LAK predicts that Ba2IBr3 in P-4m2 (remark: doubtful: it includes the strain energy of another functional's geometry) has an excess enthalpy over a mechanical mixture of Fm-3m BaI2 and Fm-3m BaBr2 of 21.42 meV/atom.